MgZrNi4 (F-43m) / DFT-PBEsol / DOS within ~0.2 eV of E_F: 0.599 states/eV per atom / G_VRH: 79.84 GPa / Hill Young's modulus E_H: 207.0 GPa / elastic constant C11: 249.2 GPa / elastic constant C12: 129.4 GPa / elastic constant C44: 96.76 GPa
HfInSeS (R3m) / DFT-PBEsol / DOS within ~0.2 eV of E_F: 0.421 states/eV per atom / mean Fermi velocity ⟨v_F⟩: 5.051 10⁵ m/s
TaMoSi (P-62m) / LDA (VWN) / DOS within ~0.2 eV of E_F: 0.364 states/eV per atom
FeCuAl (P4/nmm) / optB86b-vdW+SOC / DOS within ~0.2 eV of E_F: 0.446 states/eV per atom / maximum local spin moment: 2.022 μ_B / largest absolute orbital contribution to an atom's magnetic moment: 0.045 μ_B
WPt3 (Pm-3m) / DFT-HSE06 / DOS within ~0.2 eV of E_F: 1.263 states/eV per atom / mean Fermi velocity ⟨v_F⟩: 3.262 10⁵ m/s
Nb3Mo3SnGe (R3) / LDA+SOC / DOS within ~0.2 eV of E_F: 0.413 states/eV per atom
Zr4AuInN2 (P-6m2) / WC / DOS within ~0.2 eV of E_F: 0.532 states/eV per atom
MgSc3Cu2 (P4/mmm) / DFT-PBEsol / DOS within ~0.2 eV of E_F: 0.739 states/eV per atom / G_VRH: 40.80 GPa / Hill Young's modulus E_H: 102.8 GPa / elastic constant C11: 122.2 GPa / elastic constant C12: 48.53 GPa / elastic constant C13: 52.88 GPa
Ni2AgAu (P2/m) / MS-PBEl / DOS within ~0.2 eV of E_F: 0.722 states/eV per atom / mean Fermi velocity ⟨v_F⟩: 3.378 10⁵ m/s / spin polarization near E_F: -61.41 % / maximum local spin moment: 0.918 μ_B
PdSnS2 (R-3m), constrained to the PdSnSe2 lattice / DFT-PBEsol / DOS within ~0.2 eV of E_F: 0.721 states/eV per atom / mean Fermi velocity ⟨v_F⟩: 5.454 10⁵ m/s / Drude ħω_p (rms average over x, y and z): 5.656 eV / ħω_p,ab: 5.671 eV / Drude plasma frequency for light polarized along c: 5.625 eV / (ρλ)_avg over directions: 9.525 10⁻¹⁶ Ω m²
SrPtZn (P4/nmm) / DFT-HSE06 / DOS within ~0.2 eV of E_F: 0.282 states/eV per atom
Ti2TaVC4 (R-3m) / DFT-PBEsol / DOS within ~0.2 eV of E_F: 0.331 states/eV per atom / G_VRH: 214.7 GPa / Hill Young's modulus E_H: 519.4 GPa / elastic constant C11: 580.7 GPa / elastic constant C12: 140.5 GPa / elastic constant C13: 175.1 GPa
WRu2Ir (P4/mmm) / DFT (LDA) / DOS within ~0.2 eV of E_F: 0.705 states/eV per atom / mean Fermi velocity ⟨v_F⟩: 4.914 10⁵ m/s
Zr2AgAl3 (R-3m) / GAM / DOS within ~0.2 eV of E_F: 0.839 states/eV per atom
NbVPt2 (P4/mmm) / DFT-PBEsol / DOS within ~0.2 eV of E_F: 0.645 states/eV per atom / mean Fermi velocity ⟨v_F⟩: 4.907 10⁵ m/s / G_VRH: 141.4 GPa / Hill Young's modulus E_H: 359.6 GPa / elastic constant C11: 372.6 GPa / elastic constant C12: 231.1 GPa
Ba2CdIn (Fm-3m), on the lattice of Ba2ZnIn / DFT (LDA) / DOS within ~0.2 eV of E_F: 0.646 states/eV per atom / mean Fermi velocity ⟨v_F⟩: 5.547 10⁵ m/s
TaPd5 (Cmmm), (010)-plane biaxial strain: +2.4%, cell clamped out of plane / optB88-vdW / DOS within ~0.2 eV of E_F: 0.541 states/eV per atom
Hf2Zr2O (P4/mmm) / DFT-PBEsol / DOS within ~0.2 eV of E_F: 0.715 states/eV per atom / G_VRH: 74.84 GPa / Hill Young's modulus E_H: 191.0 GPa / elastic constant C11: 223.4 GPa / elastic constant C12: 97.79 GPa / elastic constant C13: 104.7 GPa
NbMoAg2Al4 (P-4m2), on the lattice of NbMoCu2Al4 / DFT-r2SCAN / DOS within ~0.2 eV of E_F: 0.585 states/eV per atom
WRh (Pmma), +2.4% biaxial strain parallel to (010) / DFT-r2SCAN / DOS within ~0.2 eV of E_F: 0.757 states/eV per atom / mean Fermi velocity ⟨v_F⟩: 5.168 10⁵ m/s / E_strained − E_unstrained: 33.95 meV atom⁻¹ / mean in-plane stress σ_∥ (positive = tensile): 14.95 GPa
Ta3Mg (P4/mmm) / DFT-r2SCAN / DOS within ~0.2 eV of E_F: 0.730 states/eV per atom / mean Fermi velocity ⟨v_F⟩: 3.955 10⁵ m/s
Ge3Si2C (I-4m2), +0.5% biaxial strain parallel to (001) / PBEsol+D3(BJ) / DOS within ~0.2 eV of E_F: 0.047 states/eV per atom
Pb4SiGe3 (R3m) / DFT-r2SCAN / DOS within ~0.2 eV of E_F: 0.374 states/eV per atom
WC-type MoN (P-6m2) / DFT (LDA) / DOS within ~0.2 eV of E_F: 0.521 states/eV per atom / mean Fermi velocity ⟨v_F⟩: 6.513 10⁵ m/s
Ba2NiHg (R3m), constrained to the Ba2NiZn lattice / DFT-r2SCAN / DOS within ~0.2 eV of E_F: 0.884 states/eV per atom / mean Fermi velocity ⟨v_F⟩: 2.823 10⁵ m/s
TaRu3 (Pm-3m) / WC / DOS within ~0.2 eV of E_F: 1.102 states/eV per atom / mean Fermi velocity ⟨v_F⟩: 4.884 10⁵ m/s
AuGaSSe (R3m) / MGGAC / DOS within ~0.2 eV of E_F: 0.430 states/eV per atom
PbGe2Si2 (Imm2) / DFT-PBEsol / DOS within ~0.2 eV of E_F: 0.089 states/eV per atom / G_VRH: 34.52 GPa / Hill Young's modulus E_H: 87.25 GPa / polycrystalline Poisson's ratio ν (Hill average): 0.264 / longitudinal sound velocity v_l (polycrystalline): 4.417 km s⁻¹ / polycrystalline shear wave velocity: 2.502 km s⁻¹
Hf2Mn (I4/mmm) / r²SCAN+rVV10 / DOS within ~0.2 eV of E_F: 1.125 states/eV per atom / mean Fermi velocity ⟨v_F⟩: 2.850 10⁵ m/s
Ba2SrRuO6 (I4/m), (001)-plane biaxial strain: -1.5%, cell clamped out of plane / r²SCAN+D3(BJ) (remark: not the ground state) / DOS within ~0.2 eV of E_F: 0.428 states/eV per atom / spin polarization near E_F: 99.99 % / maximum local spin moment: 1.183 μ_B
HfTi2N2 (Immm), under 7.5 GPa / DFT-r2SCAN / DOS within ~0.2 eV of E_F: 0.387 states/eV per atom
Y2Pt6B (Fm-3m) / DFT-PBEsol / DOS within ~0.2 eV of E_F: 0.638 states/eV per atom